DFT results

β-silicon nitride, antimony dopant on a nitrogen site, charge 0, on the N site with 3 Si at 1.73 to 1.74 Å, atom: N with 3 Si at 1.76 Å, 4.8 Å from the defect | r2SCAN meta-GGA (remark: leaves out electrons in basins with no nucleus) | net Bader charge on N in the ground state: -2.31 e | change in N Bader charge relative to the perfect crystal: 0.00 e